When the aqueous oxidation of the Si-As bond of SiH2(OH)-AsH2 (a cluster model of arsenic-doped silicon) by HO2⁻ (3 additional explicit water molecules, 1 M etchant, stepwise oxidation) is calculated with r²SCAN-D4/SMD//B3LYP-D4 (remark: this method missed its lab check; the change with temperature is unreliable), the log10 of the Eyring rate per bond in s⁻¹ (80 °C, 1 mol/L of etchant) is 7.1.
When CH₂CH(CH₂)O(ads) on Ir(211) is calculated with rev-vdW-DF2, the shortest bond from adsorbate C to surface Ir is 2.08 Å, the shortest bond from adsorbate O to surface Ir is 1.93 Å, the longest C-H bond length within the adsorbate is 1.11 Å, the C-C bond length within the adsorbate is 1.53 Å and the C-O bond length within the adsorbate is 1.43 Å.
We ran ωB97M-V//ωB97X-D3(BJ) on [Ti(NH₂)]⁺ → [NH₂]⁺ + Ti (gas phase) (remark: not checked against measurements; a ground state's spin is unsure) and found that its dissociation energy at 0 K is 8.22 eV.
We ran B2GP-PLYP-D3(BJ)//ωB97X-D3(BJ) on gaseous tBuSH (name: tert-butanethiol) (remark: not checked against measurements; the ion is at best metastable) and found that its adiabatic electron affinity (the anion is in loosely held pieces) is -0.52 eV and its anion vertical detachment energy (the anion is in loosely held pieces) is 2.45 eV.
When the gas-phase dissociation HfCl3(StBu) → HfCl2(StBu) + Cl is calculated with ωB97M-V//ωB97X-D3(BJ) (remark: not checked against measurements), the bond dissociation energy at 0 K is 5.31 eV.
When the gas-phase electron-impact dissociative ionization PH₂F + e⁻ → H⁺ + PHF + 2e⁻ is calculated with r²SCAN-D4//ωB97X-D3(BJ) (remark: not checked against measurements), the thermochemical threshold energy at 0 K is 16.78 eV.
We ran ωB97M-V//r²SCAN+rVV10 on the reaction Hf(HCOO)* + HCOOH(g) → Hf(HCOO)2* + H* (on O) at a top Hf atom (originally bonded to 5 O) on clean a-HfO₂ (cell area 1.19 nm²) (remark: not checked against measurements; a state may be metastable; one patch of a glass that a learned potential made) and found that its reaction energy of the ligand's uptake is -1.96 eV.
We ran RPBE on In substituting for Si in orthorhombic nickel monosilicide (Pnma) (remark: not checked against measurements) and found that its lowest principal value of the elastic dipole (positive if it expands the crystal) is 8.6 eV, its middle principal value of the elastic dipole (positive if it expands the crystal) is 9.4 eV and its highest principal value of the elastic dipole (positive if it expands the crystal) is 11.4 eV.
We ran ωB97M-V//ωB97X-D3(BJ) on gaseous WOF2 (name: difluorooxotungsten) (remark: not checked against measurements) and found that its vertical ionization energy is 9.46 eV, its adiabatic ionization energy is 9.32 eV, its vertical electron affinity is 1.20 eV, its adiabatic electron affinity is 1.51 eV and its anion vertical detachment energy is 1.94 eV.
We ran RPBE-D3//r²SCAN+rVV10 on HfCl4 adsorbed on fluorinated β-Ga2O3(010), with 2.9 terminal F and 8.7 bridging F per nm² (coverage 0.73 per nm², reacted: split into HfCl3 (on F and Ga) and Cl (on Ga), 1 Hf-Cl bond opened) (remark: not checked against measurements; the surface is metastable, as it has a lower form; other products may be lower) and found that its reactive adsorption energy from the gas (negative if exothermic) is -1.50 eV.
We ran RPBE//r²SCAN+rVV10 on the reaction F(g) → F(surface) on clean Al(111) surface after uptake of 21.8 F atoms/nm² (cell area 0.83 nm²) (remark: r2SCAN+rVV10 missed its lab check; a rebuilt layer, which a real surface needn't reach) and found that its mean reaction energy (from zero up to this coverage) is -5.16 eV.
We ran dielectric-dependent r²SCAN hybrid on r²SCAN geometries on carbon interstitial at the 90-degree Si-core basal-plane Shockley partial in silicon carbide (P6₃mc) (4H polytype, Burgers vector 1/3⟨1-100⟩, line along ⟨11-20⟩, glide plane (0001), core structure: glide set, with the double-period reconstruction, one defect per 12.3 Å of line) (remark: the same calculation in r2SCAN missed its lab check in Si; the core shifts or is rebuilt, so it depends on the defects' spacing) and found that its binding energy to the dislocation (positive if they attract, charge 0) is 3.63 eV.
We ran ωB97M-V//ωB97X-D3(BJ) on the gas-phase dissociation Si(iBu)F2⁺ → SiF2 + iBu⁺ (rearranged) (remark: not checked against measurements; unsure, as CCSD(T) disagrees) and found that its dissociation energy at 0 K is 0.95 eV.
We ran ωB97M-V//ωB97X-D3(BJ) on the gas-phase dissociative electron attachment e⁻ + Cu(OH)2 → Cu(OH) + OH⁻ (remark: not checked against measurements; the double hybrid and the other functionals disagree) and found that its thermochemical threshold energy at 0 K is 1.23 eV.
When the reaction La* + 3 HCl(g) + 2 PMe3(g) → La vacancy holding 3 H + LaCl3(PMe3)2(g) at a top La atom (originally bonded to 6 O) on clean (0001)-oriented surface of La₂O₃ in the hexagonal phase (cell area 1.20 nm²) is calculated with rev-vdW-DF2//r²SCAN+rVV10 (remark: not checked against measurements; the last uptake includes an O atom's return to its site), the overall reaction energy per atom removed is -2.93 eV.
We ran LAK on r²SCAN geometries on an O atom (bonded to 1 In and 3 Ga; 3.96 Å from the defect) at interstitial H (charge -1; as H on metal; nearest metals In at 1.9 Å, In at 1.9 Å, Ga at 2.5 Å, Ga at 2.6 Å and In at 3.2 Å) in amorphous In-Ga-O with In:Ga = 2:1 (remark: such values missed their lab check; a learned potential made the glass; usually not the lowest form at this charge; includes a lasting rearrangement of the glass) and found that its quadrupole coupling C_Q of ¹⁷O is 1.38 MHz.
We ran RPBE//rev-vdW-DF2 on *AlHF → *AlH + *F over Ru(0001) and found that its activation barrier from the adsorbed reactant is 2.10 eV.
When SiO₂(101) (α-cristobalite, 4.9 single silanols per nm² as prepared) after adsorption of HF to a coverage of 4.9 per nm² (cell area 1.63 nm²) is calculated with r²SCAN+rVV10 (remark: from a provisional projection), the mean H-O ICOHP (added H bonded to 1 O) is -8.90 eV and the mean H-O bond order ICOBI (added H bonded to 1 O) is 0.71.
We ran r²SCAN on r²SCAN+rVV10 geometries on the reaction Si-C + H2 → Si-H + H-C of one molecule with one Si-C bond in a-SiBCN containing 8 at.% H (Si₂₈B₂₄N₅₄C₈H₁₀ cell) (one reaction site chosen for its low-lying saddle point, scissile bond 1.82 Å, target Si with a first shell of 3 N and 1 C, leaving C with 1 B and 2 Si at 106° and 133° to the scissile bond) (remark: barely checked against measurements; the glass is a bond-switching model; other bonds change too; this glass's gap and easiest reactions may be those of defects; probably about 0.2 eV too low, to judge by coupled cluster on molecules; the attacked bond doesn't fully break) and found that its activation barrier (from the molecule's lowest state beside the bond) is 1.52 eV.
We ran HSE06 on r²SCAN geometries on an In atom (bonded to 5 O; 2.89 Å from the defect) at an O vacancy holding one H (charge +1; as H on metal; the missing O was bonded to 1 In, 1 Ga and 2 Zn; nearest metals Zn at 2.0 Å, Zn at 2.0 Å, Ga at 2.2 Å, In at 2.9 Å and Zn at 3.1 Å) in In-Ga-Zn oxide (amorphous, 2:1:2 metal atomic ratio) (remark: such values missed their lab check, which had only other elements; a learned potential made the glass; includes a lasting rearrangement of the glass) and found that its quadrupole coupling C_Q of ¹¹⁵In is 238 MHz.
We ran optB88-vdW//rev-vdW-DF2 on the reaction SiH2SiH2* → 2 SiH2* on Ru/Si-terminated CsCl-type RuSi(110) (remark: the same calculation in rev-vdW-DF2 missed its lab check; a bond is so stretched that an adsorbate may be little more than its pieces) and found that its activation barrier from the adsorbed reactant is 0.89 eV.
We ran LAK on r²SCAN geometries on an O atom (bonded to 1 In, 1 Ga and 2 Zn at 1.96 to 2.14 Å) in In-Ga-Zn oxide (amorphous, 2:2:1 metal atomic ratio) (melt-quench model no. 5, without defects) (remark: such values missed their lab check; a learned potential made the glass) and found that its quadrupole coupling C_Q of ¹⁷O is 3.00 MHz.
We ran PBEsol ΔSCF on r²SCAN+rVV10 geometries on an O atom (in OH; bonded to H, and to Ta of the surface; donating an H bond to O; one of 2 alike) of reacted H2O2 (split into 2 × OH (on Ta)) on distorted, bare (100) slab of cubic TaN (areal coverage of 0.65 per square nanometer) (remark: its lab check passed, but had no case like this; the thin slab distorts; the surface is metastable, as it has a lower form; the slab is probably too thin, so it may be 0.4 eV off; other products may be lower) and found that its core-level O 1s binding energy (from the Fermi level, calibrated to one measured line) is 530.98 eV.
When a Ga vacancy paired with an interstitial H atom in IGZO (P2/m) (cation-ordered cell, M = 0 μB at charge 0, M = 1 μB at charge -1, metastable structure in charge state 0) is calculated with DFT-r2SCAN (remark: one charge is never the lowest (negative U); a lower electronic state was found), the mass-weighted displacement ΔQ between the charge states (0/-1) is 0.86 amu^½ Å and the largest displacement of an atom between the charge states (0/-1) is 0.04 Å.